Calculated properties

When CsLaHgI6 in C2 is calculated with r2SCAN+rVV10, the occupied Hg 5d band center relative to the valence band maximum is -6.00 eV, the I 5p PDOS per atom integrated over occupied states is 5.4 and the occupied I 5p band center relative to the valence band maximum is -1.10 eV.

When Sc4Ni2PtZn in No. 166 is calculated with r2SCAN, the Drude plasma frequency is 3.59 eV, the rms band velocity at the Fermi level is 3.68 ×10⁵ m/s, the figure of merit ρ0λ is 15.3 ×10⁻¹⁶ Ω m², the minimum plasma frequency is 3.56 eV, the maximum plasma frequency is 3.66 eV and the resistivity scaling figure of merit ρλ for the best axis is 15.2 ×10⁻¹⁶ Ω m².

We ran r2SCAN on Y8NiSe4S3 in No. 166 and found that its CIE L* is 60, its redness (a*) is 11, its CIE 1976 b* coordinate is 13 and its C*ab is 17.

We ran r2SCAN+rVV10 on C14H8Cl2N2O2 in P21/c and found that its N 2p PDOS per atom integrated over occupied states is 3.1, its occupied N 2p band center relative to the valence band maximum is -4.09 eV, its Cl 3p PDOS per atom integrated over occupied states is 5.1 and its occupied Cl 3p band center relative to the valence band maximum is -3.05 eV.

We ran HSE06 on pyrochlore Gd2Ge2O7 and found that its theoretical direct gap Eg^dir is 5.02 eV.

We ran r2SCAN on Y2ZnSi3 in No. 44 and found that its zz component of the Zn electric-field-gradient tensor in its principal axis system is 0.97 ×10²¹ V/m², its asymmetry parameter of the electric field gradient at Zn is 0.41, its modulus of the zinc nuclear quadrupole coupling e²Qq/h is 2.85 MHz and its frequency of the uppermost Zn NQR line is 0.829 MHz.

When LaRh3BAs in Cmcm is calculated with r2SCAN, the B 2p PDOS per atom integrated over occupied states is 2.3, the centre of gravity of the occupied B 2p states with respect to the Fermi energy is -4.80 eV, the As 4s PDOS per atom integrated over occupied states is 1.5, the centre of gravity of the occupied As 4s states with respect to the Fermi energy is -12.33 eV, the As 4p PDOS per atom integrated over occupied states is 3.4 and the centre of gravity of the occupied As 4p states with respect to the Fermi energy is -4.56 eV.

When PdTe2Se2 in No. 12 is calculated with HSE06, the theoretical band gap is 0.0 eV.

We ran r2SCAN on Zr3Ni2Cu4 in P-62m and found that its dNN(Cu–Cu) is 2.43 Å, its minimum nickel–copper bond distance d_min is 2.56 Å and its minimum zirconium–nickel bond distance d_min is 2.65 Å.

We ran r2SCAN on La2GeSi in No. 38 and found that its density of states at the Fermi level is 0.50 per eV per atom.

When Ba2RhHfO6 in No. 225 is calculated with r2SCAN, the K0 is 174 GPa.

When Cs2(UO2)2(SeO4)3 in No. 113 is calculated with r2SCAN, the formation energy relative to the convex hull is 0.0 meV atom⁻¹, the cohesion energy is 4.72 eV/atom, the volumetric mass density is 5.01 g/cc and the spin-orbit-corrected formation energy per atom is -1.883 eV/atom.

When Sr2Pd3AuSb4 in P-4m2 is calculated with r2SCAN, the average QTAIM charge of Sr is 1.45 e, the average QTAIM charge of Pd is -0.67 e, the average QTAIM charge of Au is -0.71 e and the average QTAIM charge of Sb is -0.05 e.

When C14H6CrO6S in No. 2 is calculated with r2SCAN+rVV10, the O 2p PDOS per atom integrated over occupied states is 4.3, the occupied O 2p band center relative to the valence band maximum is -6.47 eV, the S 3p PDOS per atom integrated over occupied states is 4.1 and the occupied S 3p band center relative to the valence band maximum is -2.86 eV.

We ran r2SCAN shifted to the HSE06 gap on SrCaSn in No. 216 and found that its long-wavelength refractive index is 3.17, its high-frequency dielectric constant ε∞ is 10.0, its refractive index n (λ = 589 nm) is 3.46, its direct absorption onset at α = 1 μm⁻¹ is 1.06 eV, its theoretical optical absorption onset relative to Eg is 0.01 eV and its direct absorption onset at α = 10 μm⁻¹ is 1.38 eV.

When Ti2CrIr in No. 123 is calculated with r2SCAN, the bandgap calculated with spin–orbit coupling (SOC) is 0.00 eV.